Relaxed structures from a DFT study of interstitial O near the interface of orthorhombic Hf0.5Zr0.5O2(100) on amorphous Al2O3

They can include metastable forms and reference structures, such as a clean host or a free molecule. Learned potentials proposed many of the starting structures, and made any amorphous part.

A periodic cell (Al54Hf25O182Zr25, charge -2), relaxed in r2SCAN:
286
Lattice="11.3069 0 0 0.0483 11.343 0 0 0 24.4208" pbc="T T T"
O 7.114 3.959 0.011
O 6.188 1.599 0.064
O 1.381 3.405 0.141
O 8.621 6.11 0.146
O 3.617 8.179 0.103
O 7.535 8.675 0.095
O 4.488 10.769 0.082
O 4.693 4.478 0.202
O 10.084 10.066 0.375
O 8.995 2.17 0.498
O 11.128 6.446 0.494
O 1.819 10.983 0.507
Zr 6.419 11.113 0.951
Zr 1.907 1.652 1.13
Zr 8.861 4.244 1.145
Zr 4.142 6.389 1.051
Zr 11.103 8.307 1.236
Hf 5.538 3.045 1.45
Hf 1.074 5.066 1.411
Hf 9.877 0.607 1.548
Hf 7.552 7.209 1.5
Hf 3.258 9.732 1.46
O 3.787 1.819 1.769
O 8.168 10.942 1.944
O 10.654 4.034 2.05
O 1.557 8.594 2.05
O 5.933 6.15 2.204
O 9.439 7.917 2.403
O 0.421 1.129 2.486
O 7.312 3.405 2.533
O 2.795 5.637 2.513
O 5.096 10.213 2.457
O 6.065 1.216 2.679
O 3.876 7.994 2.715
O 1.632 3.396 2.758
O 8.37 5.669 2.783
O 10.574 10.265 2.855
O 0.368 6.412 3.074
O 7.093 8.531 3.091
O 2.65 10.929 3.112
O 9.398 1.754 3.203
O 4.87 3.934 3.202
Zr 4.357 0.636 3.729
Zr 8.811 9.641 3.723
Zr 11.146 2.895 3.785
Zr 2.12 7.431 3.791
Zr 6.593 5.129 3.866
Hf 7.567 1.838 4.075
Hf 3.066 4.086 4.11
Hf 9.882 6.362 4.085
Hf 5.334 8.649 4.097
Hf 0.809 10.888 4.104
O 3.161 2.018 4.586
O 9.985 4.33 4.633
O 0.941 8.852 4.628
O 7.715 11.104 4.604
O 5.441 6.605 4.684
O 0.143 1.275 5.125
O 2.402 5.824 5.112
O 9.208 8.087 5.084
O 4.69 10.39 5.112
O 6.927 3.524 5.151
O 5.81 1.299 5.342
O 1.3 3.556 5.375
O 8.087 5.825 5.378
O 3.56 8.123 5.358
O 10.37 10.357 5.427
O 8.837 2.004 5.817
O 4.325 4.282 5.843
O 11.118 6.559 5.8
O 6.615 8.833 5.799
O 2.072 11.068 5.827
Zr 1.944 1.792 6.407
Zr 8.717 4.088 6.444
Zr 4.225 6.373 6.43
Zr 11.007 8.624 6.433
Zr 6.519 10.899 6.398
Hf 9.994 0.596 6.73
Hf 5.479 2.863 6.733
Hf 0.97 5.154 6.733
Hf 3.251 9.683 6.747
Hf 7.741 7.387 6.756
O 3.8 1.655 7.208
O 10.567 4.005 7.276
O 6.052 6.21 7.272
O 1.546 8.521 7.261
O 8.334 10.806 7.297
O 0.474 1.1 7.749
O 7.216 3.41 7.708
O 2.733 5.681 7.702
O 9.52 7.939 7.757
O 5.06 10.206 7.792
O 6.152 1.137 7.994
O 1.597 3.404 7.981
O 8.407 5.674 8.014
O 3.913 7.973 7.992
O 10.678 10.202 8.056
O 9.406 1.747 8.438
O 7.17 8.54 8.427
O 0.39 6.282 8.463
O 2.702 10.694 8.492
O 4.848 3.871 8.567
Zr 4.378 0.574 9.036
Zr 2.158 7.381 9.042
Zr 11.088 2.865 9.054
Zr 8.853 9.697 9.116
Zr 6.516 5.126 9.168
Hf 7.633 1.837 9.353
Hf 3.019 3.902 9.398
Hf 9.874 6.346 9.351
Hf 5.406 8.657 9.415
Hf 0.871 10.871 9.358
O 2.901 1.758 9.647
O 5.382 6.686 9.787
O 9.987 4.368 9.929
O 0.977 8.833 9.915
O 7.716 11.203 9.946
O 7.293 3.568 10.203
O 2.552 5.705 10.259
O 0.181 1.195 10.376
O 9.369 8.092 10.411
O 4.781 10.378 10.54
O 1.078 3.52 10.565
O 8.044 5.933 10.589
O 10.325 10.422 10.641
O 5.648 1.453 10.686
O 3.541 8.118 10.683
O 6.906 8.993 10.953
O 8.917 1.977 11.156
O 11.223 6.596 11.184
O 2.152 10.967 11.23
O 5.324 4.656 11.265
O 3.3 3.399 11.42
Zr 1.998 1.715 11.555
Zr 4.231 6.3 11.643
Zr 11.114 8.75 11.646
Zr 8.631 4.167 11.67
Zr 6.565 10.959 11.699
Hf 0.927 5.056 11.885
Hf 7.927 7.478 11.969
Hf 10.09 0.65 12.132
Hf 3.417 9.607 12.124
Hf 5.17 2.835 12.25
O 5.951 7.09 12.326
O 10.508 4.172 12.613
O 8.479 10.707 12.692
O 2.458 5.964 12.758
O 1.54 8.555 12.804
O 0.423 1.682 12.938
O 7.096 3.414 12.919
O 3.43 1.652 13.049
O 8.353 5.761 13.111
O 9.732 8.105 13.134
O 11.132 10.362 13.141
O 6.197 0.989 13.206
O 5.267 9.863 13.233
O 3.853 7.79 13.519
O 9.428 2.03 13.893
Al 10.964 3.021 13.906
O 1.401 3.879 13.9
Al 5.679 7.913 13.899
O 7.463 8.295 13.886
O 2.888 10.428 13.946
Al 2.152 7.204 14.048
O 4.375 3.806 14.113
Al 8.737 9.562 14.068
Al 2.884 2.836 14.236
Al 1.217 9.937 14.198
Al 7.874 2.725 14.31
O 0.347 6.385 14.472
Al 7.688 5.766 14.728
O 5.934 6.106 14.744
Al 10.205 7.364 14.733
Al 6.407 0.341 14.818
Al 4.243 9.952 15.012
Al 4.484 5.199 15.16
O 1.565 8.446 15.314
O 7.824 10.6 15.264
O 8.06 4.15 15.399
Al 0.993 4.961 15.388
O 2.779 5.84 15.385
O 10.058 9.066 15.427
O 6.981 1.833 15.502
O 5.344 8.569 15.523
O 10.806 3.903 15.563
O 2.322 2.283 15.723
O 8.952 6.596 15.744
O 0.808 11.016 15.656
O 5.081 11.34 15.818
Al 1.664 0.957 16.526
O 3.282 9.909 16.545
Al 9.363 4.017 16.609
Al 11.055 9.977 16.593
O 4.486 4.894 16.922
Al 8.25 10.32 16.948
Al 6.165 8.169 17.014
Al 2.225 8.639 16.955
Al 7.334 1.998 17.182
O 9.086 2.353 17.248
O 1.181 5.222 17.22
O 7.899 8.647 17.345
Al 2.944 5.656 17.431
O 6.676 6.47 17.412
O 9.85 10.922 17.454
Al 4.359 11.001 17.491
Al 8.587 6.885 17.646
O 7.342 0.307 17.766
O 0.483 1.418 17.774
O 3.098 7.375 17.778
O 0.74 9.18 17.834
O 2.788 0.612 17.861
Al 5.968 4.864 17.886
O 5.38 9.427 17.949
O 6.457 3.21 17.952
O 8.979 5.076 17.979
Al 10.121 1.239 18.161
O 10.351 7.141 18.257
Al 0.236 5.838 18.588
O 5.073 0.316 18.993
Al 1.652 1.075 19.183
O 3.117 5.332 19.275
Al 0.057 8.328 19.309
Al 6.896 0.097 19.467
O 1.222 6.983 19.499
Al 4.997 9.213 19.619
O 5.864 4.959 19.653
O 7.989 6.815 19.714
Al 3.064 7.226 19.743
O 10.165 2.08 19.761
O 1.665 2.83 19.756
O 10.849 4.713 19.758
O 3.221 9.196 19.836
Al 9.039 5.131 19.938
O 4.993 7.476 19.866
O 0.536 11.187 19.998
O 8.727 0.14 20.092
O 9.841 8.901 20.131
Al 3.041 3.878 20.229
O 4.439 2.837 20.299
O 8.121 3.689 20.305
Al 6.319 6.467 20.333
Al 4.455 1.084 20.441
O 6.785 1.626 20.369
Al 0.059 3.174 20.397
Al 6.267 3.381 20.416
O 6.398 10.018 20.364
O 2.777 0.538 20.509
Al 8.576 1.953 20.642
Al 2.058 10.236 20.747
Al 10.24 10.594 20.661
O 0.836 8.928 20.973
Al 8.915 7.695 21.137
O 9.325 5.983 21.552
O 3.049 7.162 21.801
O 2.505 4.29 21.923
O 5.004 0.306 21.97
O 7.749 8.711 22.028
O 0.19 2.742 22.107
O 6.432 6.261 22.068
Al 6.323 10.305 22.112
O 6.199 3.535 22.242
O 8.713 2.062 22.408
O 0.47 6.343 22.429
Al 0.278 8.102 22.409
O 2.789 10.091 22.413
O 10.302 10.563 22.412
Al 2.131 5.896 22.638
O 5.301 8.894 22.552
Al 3.598 8.547 22.799
Al 1.771 2.973 22.896
O 9.871 7.98 22.884
Al 3.638 0.139 23.106
Al 6.6 7.782 23.107
Al 7.24 2.503 23.347
Al 10.057 5.99 23.286
O 2.722 1.599 23.364
Al 10.166 2.458 23.426
Al 6.042 4.986 23.388
Al 8.851 9.581 23.405
O 7.439 10.871 23.384
O 10.031 4.216 23.759
O 0.821 8.927 23.828
Al 0.255 10.669 23.821
O 11.145 1.089 24.223
O 5.91 6.686 24.316
O 2.418 5.834 24.365

A periodic cell (Al54Hf25O182Zr25, charge -2), relaxed in r2SCAN:
286
Lattice="11.3069 0 0 0.0483 11.343 0 0 0 24.4208" pbc="T T T"
O 6.21 1.594 0.059
O 3.635 8.18 0.107
O 7.537 8.688 0.109
O 4.51 10.767 0.087
O 1.414 3.407 0.153
O 4.713 4.477 0.195
O 8.639 6.113 0.158
O 10.1 10.07 0.386
O 9.034 2.173 0.514
O 11.149 6.452 0.502
O 1.843 10.984 0.506
Zr 6.441 11.107 0.946
Zr 4.16 6.384 1.047
Zr 1.931 1.649 1.133
Zr 8.878 4.24 1.149
Zr 11.12 8.311 1.245
Hf 5.56 3.042 1.44
Hf 1.093 5.067 1.412
Hf 7.567 7.209 1.504
Hf 3.276 9.732 1.465
Hf 9.9 0.609 1.552
O 3.809 1.817 1.775
O 8.188 10.947 1.952
O 10.673 4.046 2.061
O 1.574 8.6 2.058
O 5.952 6.148 2.204
O 9.456 7.915 2.41
O 0.44 1.127 2.486
O 7.328 3.404 2.528
O 2.813 5.637 2.512
O 5.115 10.213 2.463
O 6.086 1.215 2.676
O 3.891 7.997 2.724
O 1.652 3.39 2.763
O 8.385 5.666 2.792
O 10.593 10.265 2.868
O 0.391 6.42 3.079
O 7.113 8.535 3.096
O 2.668 10.935 3.115
O 9.42 1.759 3.209
O 4.89 3.933 3.184
Zr 4.377 0.639 3.729
Zr 8.825 9.649 3.725
Zr 11.175 2.887 3.786
Zr 2.14 7.434 3.798
Zr 6.603 5.129 3.869
Hf 7.586 1.834 4.067
Hf 3.091 4.086 4.107
Hf 9.903 6.364 4.081
Hf 5.35 8.658 4.098
Hf 0.83 10.891 4.115
O 3.192 2.019 4.603
O 10.027 4.333 4.644
O 0.966 8.854 4.643
O 7.74 11.114 4.61
O 5.46 6.62 4.672
O 0.168 1.276 5.123
O 2.428 5.824 5.112
O 9.238 8.092 5.085
O 4.708 10.392 5.121
O 6.965 3.522 5.155
O 5.824 1.297 5.338
O 1.333 3.551 5.39
O 8.117 5.828 5.377
O 3.582 8.127 5.382
O 10.395 10.364 5.446
O 8.861 2.008 5.816
O 4.386 4.298 5.785
O 11.149 6.56 5.803
O 6.653 8.852 5.79
O 2.115 11.073 5.83
Zr 1.97 1.785 6.422
Zr 8.769 4.08 6.424
Zr 4.254 6.364 6.418
Zr 11.031 8.627 6.437
Zr 6.522 10.909 6.406
Hf 5.522 2.875 6.726
Hf 0.983 5.141 6.736
Hf 7.788 7.424 6.725
Hf 9.987 0.604 6.752
Hf 3.285 9.696 6.776
O 6.112 6.258 7.222
O 3.817 1.717 7.274
O 10.599 3.984 7.292
O 1.565 8.577 7.298
O 8.331 10.797 7.303
O 0.476 1.086 7.727
O 7.283 3.409 7.731
O 2.758 5.653 7.689
O 9.547 7.937 7.761
O 5.084 10.202 7.812
O 6.187 1.157 8.002
O 1.617 3.371 8.018
O 8.482 5.665 7.995
O 3.938 7.947 8.009
O 10.651 10.193 8.058
O 4.927 4.004 8.392
O 7.171 8.485 8.448
O 9.415 1.772 8.479
O 0.408 6.28 8.454
O 2.711 10.784 8.502
Zr 6.658 5.16 9.017
Zr 4.453 0.589 9.086
Zr 11.132 2.854 9.066
Zr 2.177 7.364 9.056
Zr 8.821 9.709 9.136
Hf 3.152 3.965 9.336
Hf 0.853 10.792 9.309
Hf 7.606 1.872 9.448
Hf 9.917 6.393 9.375
Hf 5.403 8.564 9.47
O 5.412 6.521 9.839
O 3.144 1.907 9.87
O 0.946 8.783 9.916
O 10.118 4.372 10.017
O 7.754 11.211 9.978
O 2.503 5.688 10.219
O 0.201 1.172 10.287
O 7.133 3.636 10.309
O 9.337 8.117 10.411
O 4.751 10.336 10.53
O 8.097 5.92 10.567
O 5.757 1.379 10.678
O 1.317 3.463 10.705
O 3.55 8.056 10.68
O 10.32 10.428 10.659
O 4.414 4.08 10.979
O 6.871 8.981 10.962
O 8.916 2.03 11.189
O 11.122 6.593 11.192
O 2.106 10.884 11.201
Zr 1.888 1.535 11.515
Zr 8.65 4.184 11.686
Zr 4.15 6.118 11.687
Zr 11.083 8.755 11.667
Zr 6.485 10.979 11.721
Hf 0.785 5.017 11.904
Hf 7.872 7.463 11.971
Hf 3.416 9.512 12.146
Hf 10.013 0.612 12.192
O 5.927 6.972 12.316
Hf 5.184 3.008 12.575
O 10.461 4.082 12.719
O 2.263 6.034 12.664
O 8.425 10.728 12.728
O 3.335 2.061 12.802
O 1.51 8.56 12.818
O 0.4 1.63 12.905
O 7.166 3.421 13.016
O 8.364 5.751 13.134
O 9.669 8.109 13.118
O 11.099 10.353 13.147
O 6.099 1.025 13.238
O 4.598 4.877 13.22
O 5.189 9.923 13.197
O 3.83 7.758 13.5
O 1.403 3.897 13.912
O 7.384 8.286 13.852
O 2.844 10.468 13.925
O 9.485 1.918 13.975
Al 11.041 2.923 14.014
Al 5.652 7.703 13.963
Al 2.136 7.159 14.055
Al 8.654 9.536 14.083
Al 1.19 9.896 14.209
Al 7.976 2.694 14.382
Al 2.805 2.756 14.351
O 0.29 6.374 14.476
Al 10.143 7.335 14.714
Al 6.366 0.373 14.841
O 4.446 3.177 14.795
Al 7.727 5.693 14.777
O 6.013 6.078 14.899
Al 4.531 4.976 15.038
Al 4.219 9.954 14.989
O 2.772 5.762 15.334
O 1.587 8.397 15.308
O 7.741 10.568 15.265
Al 0.97 4.975 15.391
O 9.984 9.016 15.408
O 7.039 1.809 15.531
O 1.823 2.014 15.482
O 8.136 4.101 15.467
O 5.288 8.546 15.504
O 10.826 3.867 15.627
O 0.711 10.87 15.681
O 4.99 0.005 15.815
O 8.93 6.585 15.769
O 3.228 9.951 16.533
Al 1.521 0.792 16.574
Al 10.949 9.878 16.618
Al 9.412 3.945 16.708
O 4.487 4.915 16.9
Al 2.206 8.649 16.949
Al 8.163 10.296 16.948
Al 6.113 8.13 17.006
Al 7.323 2.005 17.218
O 1.184 5.253 17.213
O 7.847 8.621 17.337
O 9.074 2.303 17.373
Al 2.964 5.68 17.358
O 6.663 6.462 17.495
O 9.766 10.839 17.461
Al 4.325 11.02 17.482
Al 8.563 6.875 17.666
O 7.27 0.298 17.753
O 2.77 0.677 17.844
O 3.106 7.394 17.755
O 0.718 9.163 17.843
O 0.388 1.272 17.851
Al 5.921 4.862 17.898
O 5.352 9.434 17.921
O 6.439 3.205 18.015
O 9.005 5.069 18.013
Al 10.023 1.104 18.334
O 10.339 7.152 18.276
Al 0.249 5.859 18.587
O 5.04 0.285 19.024
Al 1.625 1.089 19.198
O 3.125 5.352 19.249
Al 0.051 8.327 19.327
Al 6.878 0.113 19.452
O 1.235 7.002 19.498
Al 5.003 9.248 19.604
O 1.679 2.852 19.738
O 5.831 4.964 19.674
O 8.003 6.816 19.738
Al 3.079 7.231 19.711
O 10.207 2.146 19.834
O 10.877 4.757 19.786
O 3.222 9.214 19.832
O 8.841 0.208 19.927
O 5.003 7.507 19.864
Al 9.058 5.147 19.952
O 0.538 11.178 20.043
Al 3.065 3.898 20.201
O 9.835 8.906 20.153
O 4.446 2.826 20.288
O 8.116 3.72 20.318
Al 6.317 6.475 20.321
O 6.835 1.616 20.378
Al 0.101 3.228 20.429
Al 6.271 3.377 20.385
O 6.444 10.024 20.356
O 2.752 0.548 20.522
Al 4.421 1.081 20.453
Al 8.61 2.011 20.647
Al 10.258 10.585 20.678
Al 2.057 10.233 20.759
O 0.832 8.926 20.993
Al 8.918 7.691 21.154
O 9.335 5.985 21.578
O 3.061 7.169 21.802
O 2.536 4.296 21.912
O 5.006 0.3 21.964
O 7.759 8.714 22.044
O 0.232 2.769 22.134
O 6.433 6.27 22.063
Al 6.333 10.304 22.108
O 6.199 3.529 22.227
O 8.732 2.065 22.416
O 0.485 6.336 22.44
Al 0.291 8.091 22.424
O 2.799 10.092 22.42
O 10.274 10.575 22.425
Al 2.152 5.898 22.631
O 5.311 8.9 22.551
Al 3.609 8.547 22.799
Al 1.816 2.986 22.907
O 9.884 7.983 22.903
Al 3.65 0.134 23.117
Al 6.604 7.785 23.108
Al 7.238 2.504 23.323
Al 10.072 5.99 23.299
O 2.756 1.607 23.376
Al 10.193 2.463 23.432
Al 6.057 4.984 23.372
Al 8.86 9.582 23.415
O 7.448 10.876 23.379
O 10.052 4.219 23.772
O 0.832 8.933 23.833
Al 0.264 10.671 23.824
O 11.17 1.087 24.222
O 5.931 6.684 24.319
O 7.136 3.955 24.415
O 2.437 5.833 24.362

A periodic cell (Al54Hf25O182Zr25, charge -1, net moment 1 μB), relaxed in r2SCAN:
286
Lattice="11.3069 0 0 0.0483 11.343 0 0 0 24.4208" pbc="T T T"
O 7.112 3.962 0.023
O 6.191 1.6 0.073
O 1.383 3.411 0.149
O 8.619 6.119 0.149
O 3.616 8.184 0.113
O 7.527 8.69 0.11
O 4.489 10.774 0.093
O 4.691 4.483 0.211
O 10.083 10.076 0.385
O 8.994 2.175 0.501
O 11.127 6.45 0.503
O 1.818 10.988 0.516
Zr 6.421 11.109 0.949
Zr 1.909 1.655 1.133
Zr 8.865 4.249 1.145
Zr 4.14 6.391 1.056
Zr 11.102 8.314 1.237
Hf 1.075 5.068 1.413
Hf 5.539 3.046 1.453
Hf 7.549 7.212 1.503
Hf 3.255 9.736 1.466
Hf 9.877 0.614 1.551
O 3.788 1.819 1.785
O 8.168 10.947 1.96
O 10.656 4.037 2.058
O 1.551 8.602 2.063
O 5.933 6.152 2.212
O 9.441 7.919 2.412
O 0.419 1.131 2.489
O 7.311 3.408 2.543
O 2.795 5.638 2.521
O 5.093 10.214 2.47
O 6.066 1.216 2.69
O 3.869 7.998 2.726
O 1.636 3.391 2.765
O 8.373 5.668 2.783
O 10.571 10.272 2.866
O 0.374 6.412 3.082
O 7.093 8.535 3.098
O 2.648 10.934 3.124
O 9.396 1.761 3.21
O 4.872 3.933 3.207
Zr 4.354 0.642 3.731
Zr 8.803 9.653 3.718
Zr 11.154 2.885 3.782
Zr 2.116 7.436 3.796
Zr 6.594 5.126 3.864
Hf 7.563 1.839 4.075
Hf 3.069 4.086 4.111
Hf 9.885 6.368 4.074
Hf 5.329 8.658 4.094
Hf 0.808 10.888 4.109
O 3.168 2.02 4.61
O 10.006 4.333 4.643
O 0.938 8.854 4.644
O 7.719 11.113 4.623
O 5.438 6.615 4.679
O 0.145 1.272 5.129
O 2.409 5.827 5.123
O 9.213 8.091 5.086
O 4.688 10.395 5.129
O 6.937 3.525 5.167
O 5.804 1.303 5.36
O 1.308 3.551 5.389
O 8.099 5.824 5.364
O 3.558 8.131 5.377
O 10.365 10.36 5.444
O 8.839 2.003 5.824
O 4.339 4.288 5.83
O 11.123 6.562 5.805
O 6.626 8.851 5.794
O 2.089 11.073 5.835
Zr 1.946 1.784 6.412
Zr 8.754 4.078 6.414
Zr 4.234 6.368 6.411
Zr 11.001 8.63 6.438
Zr 6.507 10.907 6.403
Hf 9.971 0.59 6.749
Hf 5.492 2.876 6.743
Hf 0.962 5.145 6.725
Hf 7.77 7.412 6.705
Hf 3.27 9.702 6.762
O 6.09 6.222 7.218
O 3.793 1.696 7.272
O 10.584 3.993 7.293
O 1.547 8.585 7.289
O 8.299 10.801 7.335
O 0.459 1.083 7.737
O 7.259 3.416 7.731
O 2.743 5.65 7.71
O 9.512 7.941 7.76
O 5.071 10.199 7.827
O 6.153 1.164 8.03
O 1.587 3.376 8.018
O 8.466 5.664 7.978
O 3.929 7.958 7.995
O 10.624 10.19 8.064
O 0.395 6.298 8.442
O 7.136 8.45 8.428
O 9.412 1.785 8.457
O 4.905 3.962 8.497
O 2.701 10.778 8.511
Zr 6.643 5.17 9.019
Zr 2.153 7.392 9.032
Zr 4.409 0.589 9.072
Zr 11.107 2.858 9.074
Zr 8.749 9.686 9.171
Hf 3.075 4.01 9.321
Hf 9.905 6.384 9.349
Hf 0.821 10.808 9.296
Hf 7.628 1.887 9.395
Hf 5.386 8.568 9.449
O 3.115 1.918 9.842
O 5.339 6.519 9.796
O 0.947 8.807 9.915
O 10.07 4.381 9.987
O 7.744 11.272 9.98
O 2.457 5.748 10.246
O 0.2 1.169 10.312
O 7.114 3.606 10.29
O 9.378 8.097 10.412
O 8.061 5.945 10.538
O 4.792 10.332 10.557
O 5.726 1.418 10.737
O 1.27 3.478 10.688
O 3.534 8.088 10.652
O 10.301 10.43 10.664
O 7.033 9.058 10.852
O 8.966 2.042 11.151
O 4.026 4.008 11.18
O 11.158 6.597 11.194
O 2.13 10.9 11.211
Zr 1.925 1.555 11.516
Zr 8.613 4.192 11.665
Zr 4.16 6.224 11.662
Zr 11.095 8.761 11.657
Zr 6.542 10.966 11.707
Hf 0.826 5.045 11.898
Hf 7.899 7.486 11.95
O 5.655 4.884 12.079
Hf 3.422 9.532 12.131
Hf 10.052 0.638 12.166
O 5.886 7.291 12.2
Hf 5.334 2.843 12.344
O 10.456 4.134 12.687
O 8.457 10.749 12.735
O 3.415 1.93 12.81
O 2.379 5.917 12.754
O 1.528 8.54 12.804
O 0.433 1.668 12.916
O 7.275 3.238 12.972
O 8.274 5.756 13.087
O 9.704 8.11 13.134
O 11.136 10.367 13.136
O 6.078 0.945 13.248
O 5.232 9.827 13.232
O 3.82 7.721 13.463
O 1.385 3.878 13.941
Al 5.646 7.932 13.866
O 7.435 8.302 13.864
O 2.881 10.458 13.917
O 9.529 1.916 14.003
Al 11.006 2.981 13.962
Al 2.124 7.176 14.05
Al 8.705 9.56 14.087
Al 2.878 2.859 14.218
O 4.415 3.727 14.234
Al 1.215 9.929 14.204
Al 8.026 2.693 14.414
O 0.321 6.389 14.48
Al 7.673 5.768 14.739
O 5.918 6.121 14.703
Al 10.185 7.376 14.741
Al 6.404 0.356 14.859
Al 4.224 9.988 15.022
Al 4.487 5.194 15.174
O 1.589 8.438 15.304
O 7.792 10.582 15.286
O 8.099 4.164 15.42
Al 0.976 4.981 15.411
O 2.77 5.833 15.371
O 10.039 9.069 15.424
O 7.024 1.827 15.523
O 5.285 8.562 15.506
O 2.32 2.105 15.6
O 10.815 3.898 15.608
O 8.928 6.613 15.738
O 0.78 10.979 15.657
O 5.024 0.013 15.839
Al 1.66 0.887 16.538
O 3.243 9.959 16.542
Al 11.02 9.971 16.604
Al 9.377 4.026 16.66
O 4.476 4.922 16.937
Al 6.131 8.171 17
Al 2.219 8.656 16.955
Al 8.221 10.324 16.974
Al 7.329 2.005 17.216
O 1.181 5.245 17.232
O 9.081 2.361 17.281
O 7.868 8.649 17.347
O 6.661 6.474 17.398
Al 2.941 5.68 17.453
O 9.825 10.921 17.465
Al 4.347 11.016 17.512
Al 8.566 6.902 17.664
O 7.317 0.314 17.782
O 0.479 1.4 17.769
O 3.099 7.399 17.779
O 0.728 9.185 17.831
O 2.792 0.637 17.888
O 6.439 3.226 17.949
Al 5.955 4.878 17.902
O 5.353 9.435 17.937
O 8.967 5.097 18
Al 10.119 1.232 18.186
O 10.341 7.158 18.259
Al 0.231 5.86 18.601
O 5.063 0.302 19.025
Al 1.644 1.096 19.195
O 3.115 5.355 19.288
Al 0.05 8.346 19.316
Al 6.895 0.108 19.489
O 1.22 7.005 19.502
Al 4.994 9.238 19.619
O 5.86 4.972 19.666
O 7.978 6.833 19.718
O 10.173 2.1 19.771
O 1.661 2.854 19.752
O 10.844 4.733 19.766
Al 3.062 7.25 19.758
O 3.216 9.218 19.842
O 4.989 7.497 19.869
Al 9.033 5.148 19.951
O 0.529 11.199 20.001
O 8.736 0.161 20.084
O 9.833 8.915 20.138
Al 3.041 3.894 20.235
O 4.438 2.848 20.307
O 8.117 3.704 20.312
Al 6.308 6.485 20.345
O 6.789 1.641 20.373
Al 0.061 3.198 20.408
Al 6.264 3.394 20.433
O 6.412 10.016 20.368
O 2.761 0.562 20.534
Al 4.442 1.095 20.458
Al 8.58 1.972 20.647
Al 10.239 10.606 20.672
Al 2.053 10.252 20.759
O 0.829 8.944 20.981
Al 8.908 7.71 21.144
O 9.317 6 21.559
O 3.043 7.176 21.805
O 2.506 4.3 21.93
O 5.005 0.309 21.976
O 7.746 8.72 22.043
O 0.197 2.753 22.115
O 6.424 6.27 22.078
Al 6.325 10.306 22.117
O 6.2 3.54 22.256
O 8.717 2.071 22.413
O 0.466 6.352 22.434
Al 0.276 8.112 22.414
O 2.786 10.101 22.424
O 10.297 10.573 22.422
Al 2.128 5.906 22.643
O 5.298 8.901 22.562
Al 3.594 8.557 22.808
Al 1.778 2.981 22.904
O 9.869 7.991 22.896
Al 3.64 0.146 23.114
Al 6.595 7.79 23.118
Al 10.055 6 23.291
O 2.728 1.608 23.38
Al 7.246 2.506 23.358
Al 10.171 2.465 23.429
Al 6.043 4.991 23.397
Al 8.851 9.59 23.414
O 7.439 10.88 23.391
O 10.031 4.224 23.764
O 0.82 8.934 23.835
Al 0.255 10.678 23.827
O 11.148 1.097 24.23
O 5.912 6.691 24.328
O 2.416 5.841 24.371
